Computed values

We ran PBE0-D3(BJ)/SMD//B3LYP-D4 on the aqueous oxidation of the Si-Si bond of SiF3-SiH2CH3 (a cluster model of carbon-doped silicon) by HO2⁻ (reactants plus 3 explicit H2O, etchant conc. 1 M, multistep oxidative route) (remark: this method missed its lab check; another path, with a much lower barrier, may be taken instead) and found that its effective activation Gibbs energy at 25 °C (maximum rise above the lowest preceding minimum, reactants included) is 24.7 kJ mol⁻¹ and its log10(k_Eyring/s⁻¹) per bond at 25 °C with 1 mol/L etchant is 8.5.

When the Hf_Si defect near the orthorhombic Hf0.5Zr0.5O2(100)/amorphous SiO2 interface (interface 2, depth 2.1 Å into a-SiO2, 4 oxygen neighbors) is calculated with hybrid DFT (HSE06) (remark: one site in one model; its depth differs with its charge), the net spin moment of the cell at charge +4 is 2 μ_B, the shortest bond length of the Hf atom, to O, charge state +4 is 1.912 Å, the Q(Hf) from IAO analysis, charge state +4 is 1.69 e and the Hirshfeld spin on the main spin-bearing atom, O, q = +4 is 1.00 μ_B.